Simulation summary

Formula, Symmetry, Functional, Surface energy [J/m^2]
orthorhombic AlCa3Sb3(001) surface, Pnma, r²SCAN, 0.5
tetragonal GaMg2SbN4(102) surface, I-42m, r²SCAN, 1.9
hexagonal Ti5Sb3(0001) surface, P6_3/mcm, r²SCAN, 1.0
trigonal NbTiCrO6(01-11) surface, P3, r²SCAN, 1.2